Relaxed structures from a DFT study of Ga on Si's site at the C core of the Lomer edge dislocation in SiC (F-43m)

They can include metastable forms and reference structures, such as a clean host or a free molecule. Learned potentials proposed many of the starting structures, and made any amorphous part.

The defect in the dipole's cell (C280GaSi279, charge -1), relaxed in r2SCAN:
560
Lattice="15.3561 -15.482 -1.5404 15.3562 15.482 1.5401 0 0 12.3218" pbc="T T T"
Si 15.306 -13.826 -0.005
C 13.913 -12.652 0
C 16.967 -12.722 0
Si 15.746 -9.398 0
Si 18.83 -9.44 0.001
Si 12.738 -9.32 0
Si 9.728 -9.205 0.001
C 20.434 -8.351 0.001
C 14.277 -8.263 0.001
C 17.314 -8.303 0
C 8.186 -8.192 0.001
C 11.27 -8.205 0.001
Si 6.647 -5.16 0
Si 9.725 -5.161 0
Si 12.734 -5.072 0
Si 15.732 -4.989 0
Si 18.823 -4.948 0
Si 21.971 -4.878 0
Si 25.123 -4.886 0.004
C 8.186 -4.176 0
C 5.177 -4.058 0
C 11.197 -4.059 0
C 14.164 -3.906 0
C 17.215 -3.86 0
C 20.34 -3.79 0
C 26.736 -3.809 0.009
C 23.545 -3.695 0
Si 7.035 -1.039 0
Si 9.335 -1.04 0
Si 4.17 -0.677 -0.001
Si 12.197 -0.677 0
Si 1.113 -0.583 -0.004
Si 15.25 -0.583 0
Si 18.356 -0.516 0
Si 28.714 -0.539 0
Si 21.553 -0.365 -0.001
Si 25.539 -0.367 -0.004
C 15.062 -14.906 1.54
Si 14.072 -11.568 1.54
Si 17.121 -11.633 1.54
C 18.76 -10.559 1.54
C 15.663 -10.488 1.54
C 12.677 -10.373 1.54
Si 8.186 -7.181 1.54
Si 11.272 -7.186 1.54
Si 14.287 -7.196 1.54
Si 17.326 -7.193 1.54
Si 20.438 -7.202 1.54
Si 23.544 -7.21 1.541
C 6.639 -6.175 1.541
C 9.734 -6.175 1.541
C 12.778 -6.117 1.54
C 15.788 -6.081 1.54
C 18.868 -6.074 1.54
C 21.99 -6.035 1.54
Si 8.185 -3.174 1.54
Si 5.247 -3.015 1.54
Si 11.123 -3.016 1.54
Si 14.04 -2.822 1.54
Si 17.097 -2.759 1.54
Si 20.259 -2.666 1.54
Si 26.831 -2.673 1.541
Si 23.551 -2.539 1.54
C 6.77 -2.048 1.54
C 9.602 -2.049 1.54
C 3.926 -1.759 1.54
C 12.444 -1.759 1.54
C 15.464 -1.671 1.54
C 18.559 -1.612 1.54
C 21.772 -1.48 1.54
C 25.314 -1.483 1.541
Si 6.229 1.434 1.54
Si 10.139 1.435 1.54
Si 3.041 1.597 1.539
Si 13.327 1.597 1.54
Si 16.418 1.661 1.54
Si 19.44 1.757 1.54
Si 27.646 1.754 1.535
Si 22.257 2.084 1.54
Si 24.835 2.084 1.538
C 8.19 2.409 1.54
C 4.779 2.656 1.54
C 11.595 2.653 1.54
C 14.763 2.755 1.54
C 17.815 2.828 1.54
C 20.702 3.047 1.54
C 26.386 3.05 1.541
C 23.544 3.322 1.54
Si 6.624 5.946 1.541
Si 9.754 5.945 1.54
Si 12.903 6.038 1.54
Si 15.984 6.084 1.54
Si 18.994 6.162 1.54
Si 22.002 6.275 1.541
C 8.188 7.109 1.54
C 11.299 7.125 1.54
C 14.418 7.174 1.54
C 17.455 7.215 1.54
C 20.46 7.275 1.54
Si 18.993 10.411 1.54
Si 12.909 10.529 1.544
Si 15.999 10.487 1.544
C 17.565 11.574 1.54
C 28.523 -1.616 1.554
C 14.521 11.602 1.55
Si 15.306 -13.826 3.085
C 13.913 -12.652 3.081
C 16.967 -12.722 3.081
Si 15.746 -9.399 3.081
Si 18.83 -9.44 3.079
Si 12.738 -9.32 3.08
Si 9.728 -9.205 3.079
C 20.434 -8.351 3.079
C 14.277 -8.263 3.08
C 17.314 -8.303 3.08
C 8.186 -8.192 3.08
C 11.27 -8.206 3.08
Si 6.646 -5.16 3.081
Si 9.725 -5.161 3.081
Si 12.734 -5.072 3.081
Si 15.732 -4.989 3.081
Si 18.822 -4.948 3.081
Si 21.97 -4.879 3.08
Si 25.122 -4.885 3.08
C 8.186 -4.176 3.081
C 5.176 -4.058 3.081
C 11.196 -4.058 3.081
C 14.164 -3.906 3.081
C 17.215 -3.86 3.081
C 20.34 -3.791 3.081
C 26.744 -3.8 3.08
C 23.545 -3.696 3.08
Si 7.035 -1.039 3.081
Si 9.335 -1.039 3.081
Si 4.17 -0.678 3.081
Si 12.197 -0.677 3.081
Si 1.116 -0.586 3.081
Si 15.25 -0.583 3.081
Si 18.356 -0.516 3.081
Si 28.726 -0.523 3.08
Si 21.553 -0.366 3.081
Si 25.539 -0.367 3.08
C 5.894 0.377 3.081
C 10.477 0.376 3.081
C 2.795 0.515 3.081
C 13.576 0.514 3.08
C 16.664 0.575 3.081
C 19.761 0.672 3.081
C 27.323 0.673 3.08
C 22.726 1.068 3.081
C 24.363 1.068 3.08
Si 8.188 3.576 3.08
Si 4.906 3.761 3.08
Si 11.468 3.76 3.08
Si 14.608 3.849 3.08
Si 17.659 3.917 3.08
Si 20.611 4.098 3.08
Si 26.479 4.098 3.08
Si 23.545 4.286 3.08
C 6.597 4.782 3.08
C 9.779 4.781 3.08
C 12.971 4.918 3.08
C 16.068 4.99 3.08
C 19.055 5.106 3.08
C 22.014 5.269 3.08
C 25.074 5.271 3.08
Si 11.296 8.274 3.082
Si 14.406 8.285 3.082
Si 17.445 8.282 3.082
Si 20.458 8.296 3.081
C 9.74 9.437 3.083
C 12.863 9.398 3.083
C 15.946 9.39 3.083
C 18.953 9.363 3.081
Si 14.627 12.718 3.081
Si 17.683 12.66 3.08
C 16.261 13.81 3.08
C 15.061 -14.905 4.625
Si 14.069 -11.57 4.625
Si 17.128 -11.626 4.619
C 18.765 -10.554 4.618
C 15.664 -10.488 4.62
C 12.677 -10.371 4.619
Si 8.186 -7.183 4.621
Si 11.272 -7.187 4.621
Si 14.287 -7.197 4.621
Si 17.326 -7.193 4.621
Si 20.437 -7.203 4.62
Si 23.544 -7.21 4.62
C 6.64 -6.176 4.621
C 9.734 -6.176 4.621
C 12.778 -6.118 4.621
C 15.788 -6.082 4.621
C 18.868 -6.074 4.621
C 21.989 -6.036 4.621
Si 8.185 -3.174 4.621
Si 5.247 -3.015 4.621
Si 11.123 -3.016 4.621
Si 14.04 -2.822 4.621
Si 17.097 -2.759 4.621
Si 20.259 -2.666 4.621
Si 26.831 -2.673 4.62
Si 23.551 -2.539 4.621
C 6.77 -2.048 4.621
C 9.602 -2.049 4.621
C 3.926 -1.759 4.621
C 12.444 -1.759 4.621
C 15.464 -1.671 4.621
C 18.559 -1.612 4.621
C 28.523 -1.616 4.606
C 21.772 -1.48 4.621
C 25.314 -1.483 4.62
Si 6.229 1.435 4.621
Si 10.139 1.435 4.621
Si 3.041 1.597 4.622
Si 13.327 1.597 4.621
Si 16.418 1.661 4.621
Si 19.44 1.757 4.621
Si 27.646 1.754 4.625
Si 22.257 2.084 4.621
Si 24.835 2.084 4.622
C 8.189 2.409 4.621
C 4.779 2.656 4.621
C 11.595 2.653 4.621
C 14.763 2.755 4.621
C 17.816 2.829 4.621
C 20.702 3.047 4.621
C 26.386 3.05 4.62
C 23.544 3.322 4.621
Si 6.623 5.944 4.62
Si 9.753 5.943 4.621
Si 12.904 6.036 4.621
Si 15.985 6.082 4.621
Si 18.995 6.16 4.621
Si 22.003 6.275 4.621
C 8.187 7.106 4.62
C 11.299 7.123 4.621
C 14.418 7.171 4.621
C 17.457 7.212 4.621
C 20.461 7.274 4.62
Si 18.993 10.41 4.621
Si 12.909 10.528 4.621
Si 15.997 10.489 4.621
C 14.515 11.614 4.621
C 17.564 11.574 4.621
Si 15.329 -13.806 6.165
C 13.911 -12.654 6.162
C 16.984 -12.707 6.153
Si 15.747 -9.399 6.161
Si 18.831 -9.44 6.16
Si 12.737 -9.321 6.161
Si 9.728 -9.208 6.161
C 20.435 -8.351 6.161
C 14.277 -8.264 6.161
C 17.315 -8.303 6.161
C 8.186 -8.194 6.161
C 11.27 -8.206 6.161
Si 6.647 -5.161 6.161
Si 9.725 -5.162 6.161
Si 12.734 -5.073 6.161
Si 15.732 -4.989 6.161
Si 18.823 -4.948 6.161
Si 21.97 -4.878 6.161
Si 25.123 -4.886 6.157
C 8.187 -4.177 6.161
C 5.177 -4.059 6.161
C 11.197 -4.059 6.161
C 14.164 -3.906 6.161
C 17.215 -3.86 6.161
C 20.34 -3.791 6.161
C 26.736 -3.809 6.152
C 23.544 -3.695 6.161
Si 7.035 -1.039 6.161
Si 9.335 -1.04 6.161
Si 4.17 -0.677 6.163
Si 12.197 -0.678 6.161
Si 1.113 -0.583 6.166
Si 15.25 -0.583 6.161
Si 18.356 -0.516 6.161
Si 28.714 -0.539 6.161
Si 21.554 -0.365 6.162
Si 25.539 -0.367 6.165
C 5.896 0.377 6.162
C 10.477 0.376 6.161
C 2.796 0.517 6.162
C 13.576 0.514 6.161
C 16.664 0.575 6.161
C 19.76 0.673 6.161
C 27.32 0.67 6.16
C 22.725 1.069 6.162
C 24.363 1.069 6.162
Si 8.189 3.577 6.161
Si 4.909 3.763 6.161
Si 11.468 3.76 6.161
Si 14.608 3.849 6.161
Si 17.658 3.917 6.161
Si 20.61 4.099 6.161
Si 26.477 4.104 6.159
Si 23.545 4.287 6.161
C 6.599 4.783 6.16
C 9.78 4.781 6.161
C 12.972 4.918 6.161
C 16.067 4.99 6.161
C 19.054 5.106 6.161
C 22.013 5.27 6.16
C 25.071 5.275 6.158
Si 11.296 8.274 6.16
Si 14.406 8.285 6.16
Si 17.445 8.282 6.16
Si 20.458 8.295 6.161
C 9.74 9.437 6.159
C 12.863 9.398 6.159
C 15.946 9.39 6.158
C 18.953 9.363 6.161
Si 14.627 12.718 6.161
Si 17.683 12.66 6.162
C 16.261 13.81 6.162
C 28.495 -1.682 7.614
C 15.17 -14.828 7.701
Si 14.071 -11.571 7.701
Si 17.129 -11.627 7.701
C 18.766 -10.555 7.701
C 15.665 -10.488 7.701
C 12.677 -10.373 7.701
Si 8.186 -7.183 7.701
Si 11.272 -7.188 7.701
Si 14.287 -7.197 7.701
Si 17.326 -7.193 7.701
Si 20.438 -7.202 7.701
Si 23.546 -7.207 7.701
C 6.639 -6.176 7.701
C 9.734 -6.176 7.701
C 12.778 -6.118 7.701
C 15.788 -6.082 7.701
C 18.868 -6.074 7.701
C 21.99 -6.035 7.701
Si 8.186 -3.174 7.701
Si 5.246 -3.016 7.701
Si 11.124 -3.017 7.701
Si 14.04 -2.822 7.701
Si 17.097 -2.759 7.701
Si 20.26 -2.665 7.701
Si 26.84 -2.671 7.687
Si 23.558 -2.534 7.702
C 6.77 -2.049 7.701
C 9.604 -2.05 7.701
C 3.927 -1.759 7.702
C 12.445 -1.759 7.701
C 15.464 -1.671 7.701
C 18.558 -1.612 7.701
C 21.771 -1.479 7.702
C 25.313 -1.483 7.701
Si 6.235 1.436 7.701
Si 10.139 1.435 7.702
Si 3.05 1.602 7.702
Si 13.327 1.597 7.701
Si 16.417 1.661 7.701
Si 27.629 1.746 7.718
Si 19.438 1.758 7.701
Si 22.254 2.087 7.701
Si 24.835 2.085 7.706
C 8.191 2.409 7.701
C 4.787 2.659 7.701
C 11.595 2.653 7.701
C 14.762 2.756 7.702
C 17.814 2.829 7.701
C 20.699 3.049 7.7
C 26.382 3.061 7.692
C 23.542 3.323 7.701
Si 6.624 5.946 7.701
Si 9.754 5.945 7.701
Si 12.904 6.038 7.701
Si 15.984 6.084 7.702
Si 18.994 6.162 7.702
Si 22.002 6.274 7.701
C 8.188 7.109 7.701
C 11.299 7.125 7.701
C 14.418 7.174 7.702
C 17.455 7.215 7.702
C 20.46 7.274 7.701
Si 18.993 10.411 7.702
Si 12.909 10.529 7.698
Si 15.999 10.486 7.697
C 14.521 11.602 7.691
C 17.565 11.574 7.702
Si 15.329 -13.806 9.237
C 13.911 -12.654 9.241
C 16.984 -12.707 9.25
Si 15.747 -9.399 9.241
Si 18.831 -9.44 9.242
Si 12.737 -9.321 9.241
Si 9.728 -9.207 9.242
C 20.435 -8.351 9.242
C 14.277 -8.264 9.242
C 17.315 -8.303 9.242
C 8.186 -8.193 9.242
C 11.27 -8.206 9.242
Si 6.646 -5.161 9.242
Si 9.725 -5.162 9.241
Si 12.734 -5.073 9.241
Si 15.732 -4.989 9.241
Si 18.823 -4.948 9.241
Si 21.972 -4.877 9.241
Si 25.128 -4.877 9.241
C 8.186 -4.176 9.242
C 5.176 -4.059 9.242
C 11.197 -4.059 9.241
C 14.164 -3.906 9.241
C 17.215 -3.86 9.241
C 20.341 -3.79 9.241
C 26.745 -3.794 9.241
C 23.546 -3.693 9.241
Si 7.04 -1.04 9.242
Si 9.338 -1.041 9.242
Si 4.184 -0.675 9.242
Si 12.197 -0.678 9.241
Si 1.132 -0.567 9.242
Si 15.249 -0.583 9.241
Si 18.354 -0.516 9.241
Ga 28.765 -0.519 9.241
Si 21.549 -0.363 9.241
Si 25.55 -0.348 9.241
C 5.908 0.379 9.242
C 10.478 0.376 9.242
C 2.824 0.521 9.242
C 13.575 0.514 9.242
C 16.662 0.576 9.242
C 19.757 0.673 9.242
C 27.231 0.72 9.241
C 22.714 1.073 9.241
C 24.343 1.066 9.242
Si 8.19 3.578 9.242
Si 4.911 3.764 9.242
Si 11.468 3.76 9.242
Si 14.608 3.849 9.242
Si 17.658 3.917 9.242
Si 20.609 4.099 9.242
Si 26.478 4.098 9.241
Si 23.544 4.287 9.241
C 6.6 4.784 9.242
C 9.78 4.782 9.242
C 12.972 4.919 9.242
C 16.067 4.991 9.242
C 19.054 5.107 9.242
C 22.013 5.27 9.242
C 25.073 5.272 9.241
Si 11.297 8.278 9.241
Si 14.405 8.289 9.242
Si 17.442 8.286 9.242
Si 20.457 8.296 9.242
C 9.742 9.442 9.241
C 12.863 9.403 9.241
C 15.943 9.396 9.242
C 18.952 9.363 9.242
Si 14.611 12.719 9.231
Si 17.679 12.664 9.243
C 16.257 13.813 9.244
C 15.061 -14.905 10.778
Si 14.069 -11.57 10.778
Si 17.128 -11.626 10.784
C 18.765 -10.554 10.785
C 15.664 -10.488 10.782
C 12.677 -10.371 10.783
Si 8.186 -7.182 10.782
Si 11.272 -7.187 10.782
Si 14.287 -7.197 10.782
Si 17.326 -7.193 10.782
Si 20.438 -7.202 10.782
Si 23.546 -7.207 10.782
C 6.639 -6.175 10.782
C 9.734 -6.175 10.782
C 12.778 -6.118 10.782
C 15.788 -6.082 10.782
C 18.868 -6.074 10.782
C 21.99 -6.035 10.782
Si 8.186 -3.174 10.782
Si 5.246 -3.015 10.782
Si 11.124 -3.017 10.782
Si 14.04 -2.822 10.782
Si 17.097 -2.759 10.782
Si 20.26 -2.665 10.781
Si 26.84 -2.671 10.796
Si 23.558 -2.534 10.781
C 6.77 -2.049 10.782
C 9.604 -2.05 10.782
C 3.927 -1.759 10.781
C 12.445 -1.759 10.782
C 15.464 -1.671 10.782
C 18.558 -1.612 10.782
C 21.771 -1.479 10.781
C 25.314 -1.483 10.781
Si 6.236 1.436 10.782
Si 10.139 1.435 10.782
Si 3.05 1.602 10.781
Si 13.327 1.597 10.782
Si 16.417 1.661 10.782
Si 27.629 1.746 10.765
Si 19.438 1.758 10.782
Si 22.254 2.087 10.782
Si 24.835 2.085 10.776
C 8.192 2.409 10.782
C 4.787 2.659 10.783
C 11.595 2.654 10.782
C 14.762 2.756 10.782
C 17.814 2.829 10.782
C 20.699 3.049 10.783
C 26.382 3.061 10.791
C 23.542 3.323 10.782
Si 6.625 5.946 10.782
Si 9.754 5.945 10.782
Si 12.903 6.039 10.782
Si 15.983 6.085 10.782
Si 18.993 6.162 10.782
Si 22.002 6.274 10.782
C 8.189 7.11 10.782
C 11.3 7.126 10.782
C 14.417 7.175 10.782
C 17.455 7.215 10.782
C 20.46 7.274 10.782
Si 18.992 10.412 10.782
Si 12.907 10.536 10.782
Si 15.992 10.497 10.782
C 14.51 11.619 10.782
C 17.563 11.575 10.782
C 28.495 -1.682 10.869
C 5.896 0.377 12.321
C 10.477 0.376 12.322
C 2.796 0.517 12.321
C 13.576 0.514 12.322
C 16.664 0.575 12.322
C 19.76 0.673 12.322
C 27.32 0.67 12.322
C 22.725 1.069 12.321
C 24.363 1.069 12.321
Si 8.189 3.577 12.322
Si 4.909 3.763 12.323
Si 11.468 3.76 12.322
Si 14.608 3.849 12.322
Si 17.658 3.917 12.322
Si 20.609 4.1 12.322
Si 26.477 4.104 12.324
Si 23.545 4.287 12.322
C 6.599 4.784 12.323
C 9.78 4.782 12.322
C 12.971 4.919 12.322
C 16.067 4.991 12.322
C 19.054 5.107 12.322
C 22.013 5.27 12.322
C 25.071 5.275 12.325
Si 11.297 8.278 12.322
Si 14.405 8.289 12.322
Si 17.442 8.286 12.322
Si 20.457 8.296 12.322
C 9.742 9.442 12.322
C 12.863 9.403 12.323
C 15.943 9.396 12.322
C 18.952 9.363 12.322
Si 14.611 12.719 12.333
Si 17.679 12.664 12.321
C 16.257 13.813 12.32
